Calculated properties

| crystal | space group | system | theory | calculated band gap [eV] |
|---|---|---|---|---|
| ordered K₀.₅Na₀.₅Cl | P3̄m1 | biaxially strained by +1.5% in the (0001) plane, cell otherwise fixed | GW (G₀W₀@PBE) | 7.8 |
| Na2HCl | R-3m | - | PBE0@PBE | 5.8 |
| ordered TiSi₀.₇₅Ge₀.₂₅ | Fmmm | - | DFT (LDA) | 0.0 |
| LaB₅P | P4mm | - | DFT-PBE | 0.0 |